1. dried amorphous SiO2, with strained, exposed Si and 1.4 free OH per nm², reaction [C6H5N]H* + Ru(EtCp)2 → [C6H5N]Ru(EtCp)* + EtCpH (Ru(EtCp)2 = bis(ethylcyclopentadienyl)ruthenium) at a full inhibitor layer of aniline (bound by aniline → C6H6N* + H*; 1.4 per nm²), less one molecule per cell,, 1.45 nm² cell, gas at 10 Pa: transition-state theory on r²SCAN+rVV10 (remark: not checked against measurements; crowded by its periodic images; one patch of a glass that a learned potential made; the slab has a lower form; with estimated vibrations) log10 of the net rate per site in s⁻¹, ignoring competing reactions (150 °C) -25.5, log10 of the net rate per site in s⁻¹, ignoring competing reactions (250 °C) -21.2, log10 of the net rate per site in s⁻¹, ignoring competing reactions (350 °C) -18.3
2. bare (110) face of molybdenum, reaction C5H9O* → C4H9* + CO* at a full inhibitor layer of pivalic acid (bound by tBuCOOH → C5H9O* + O* + ½ H2; 2.6 per nm²), supercell area of 1.54 nm²: transition-state theory on r²SCAN+rVV10 (remark: this method missed its lab check on layers' densities and losses; faster ways of decomposing weren't searched; the product can fall back, so it assumes a further step that takes 1 s; the products may lie far above their lowest places; with estimated vibrations) log10 of the net rate per site in s⁻¹, ignoring competing reactions (150 °C) -18.4, log10 of the net rate per site in s⁻¹, ignoring competing reactions (250 °C) -14.9, log10 of the net rate per site in s⁻¹, ignoring competing reactions (350 °C) -12.5, log10 of the net rate per site in s⁻¹, ignoring competing reactions (450 °C) -10.8
3. bare (111) face of copper, reaction Ru(EtCp)2 → Ru(EtCp)* + EtCp* (Ru(EtCp)2 = bis(ethylcyclopentadienyl)ruthenium) at a full inhibitor layer of 1,2-ethanedithiol (bound by ethanedithiol → C2H5S2* + ½ H2; 6.1 per nm²), 1.48 nm² supercell, gas pressure 10 Pa: transition-state theory on r²SCAN+rVV10 (remark: not checked against measurements; a surface atom is drawn up, over an unknown barrier; from a constrained structure, not a true saddle; the final products' energy is unknown; with estimated vibrations) log10 of the net rate per site in s⁻¹, ignoring competing reactions (150 °C) -30.9, log10 of the net rate per site in s⁻¹, ignoring competing reactions (250 °C) -25.1, log10 of the net rate per site in s⁻¹, ignoring competing reactions (350 °C) -21.2
4. H-terminated Ru(0001) with one H atom in every fcc hollow, reaction Hf(NMe2)4 → C8H23HfN4* + H* (by C-H scission; Hf(NMe2)4 = tetrakis(dimethylamido)hafnium), 1.01 nm² supercell, gas pressure 10 Pa: transition-state theory on rev-vdW-DF2//r²SCAN+rVV10 (remark: this method missed its lab check on sticking probabilities; another reaction may be faster; assumes that the H is carried off; from a constrained structure, not a true saddle; with estimated vibrations) log10 of the net rate per site in s⁻¹, ignoring competing reactions (150 °C) -4.6, log10 of the net rate per site in s⁻¹, ignoring competing reactions (250 °C) -4.2, log10 of the net rate per site in s⁻¹, ignoring competing reactions (350 °C) -4.0, log10 of the net rate per site in s⁻¹, ignoring competing reactions (450 °C) -3.8
5. H-passivated Ge(100)-2×1 with each dimer atom bonded to one H, reaction MoF6 → MoF5* + F*, 1.28 nm² supercell, gas pressure 10 Pa: transition-state theory on rev-vdW-DF2//r²SCAN+rVV10 (remark: this method missed its lab check on sticking probabilities; a structure isn't fully relaxed; an electron probably moves on adsorption; its electronic state is in doubt; the product can fall back, so it assumes a further step that takes 1 s; with estimated vibrations) log10 of the net rate per site in s⁻¹, ignoring competing reactions (150 °C) -26.2, log10 of the net rate per site in s⁻¹, ignoring competing reactions (250 °C) -23.6, log10 of the net rate per site in s⁻¹, ignoring competing reactions (350 °C) -21.8, log10 of the net rate per site in s⁻¹, ignoring competing reactions (450 °C) -20.4
6. amorphous Si₃N₄ surface with 4.3 F atoms and 4.3 NH groups per nm², reaction N-H* + Ru(EtCp)2 → N-Ru(EtCp)* + EtCpH (Ru(EtCp)2 = bis(ethylcyclopentadienyl)ruthenium), 1.16 nm² supercell, gas pressure 10 Pa: transition-state theory on rev-vdW-DF2//r²SCAN+rVV10 (remark: this method missed its lab check on sticking probabilities; crowded by its periodic images; its edge-sharing tetrahedra may be unusually reactive; one patch of a glass that a learned potential made; the product can fall back, so it assumes a further step that takes 1 s; the slab has a lower form) log10 of the net rate per site in s⁻¹, ignoring competing reactions (150 °C) -22.2, log10 of the net rate per site in s⁻¹, ignoring competing reactions (250 °C) -17.2, log10 of the net rate per site in s⁻¹, ignoring competing reactions (350 °C) -14.0, log10 of the net rate per site in s⁻¹, ignoring competing reactions (450 °C) -12.0
7. Si0.5Ge0.5(100)-(2×1), with one H on each dimer atom, reaction Ge-H* + MoF6 → Ge-F* + MoHF5, 1.22 nm² cell, gas at 10 Pa: transition-state theory on r²SCAN+rVV10 (remark: this method missed its lab check on sticking probabilities; a higher saddle may lie on the way; an electron probably moves on adsorption; one random arrangement of the alloy; the path was followed in a higher electronic state; with estimated vibrations) log10 of the net rate per site in s⁻¹, ignoring competing reactions (150 °C) -6.1, log10 of the net rate per site in s⁻¹, ignoring competing reactions (250 °C) -4.2, log10 of the net rate per site in s⁻¹, ignoring competing reactions (350 °C) -3.2, log10 of the net rate per site in s⁻¹, ignoring competing reactions (450 °C) -2.7
8. bare (100) face of TiN, reaction [C4H10N]* + Mo(CO)6 → [C4H10N]Mo(CO)5* + CO at a full inhibitor layer of butylamine (bound by BuNH2 → C4H10N* + ½ H2; 5.6 per nm²), less one molecule per cell,, 1.78 nm² supercell, gas pressure 10 Pa: transition-state theory on r²SCAN+rVV10 (remark: not checked against measurements; from a constrained structure, not a true saddle; with estimated vibrations) log10 of the net rate per site in s⁻¹, ignoring competing reactions (150 °C) -17.0, log10 of the net rate per site in s⁻¹, ignoring competing reactions (250 °C) -14.1, log10 of the net rate per site in s⁻¹, ignoring competing reactions (350 °C) -12.1